Computed values

crystal, system, functional, C-C bond length (max.) [angstrom]
gaseous PhNHMe⁺, "doublet, cation of: N-methylaniline", ωB97X-D3(BJ), 1.439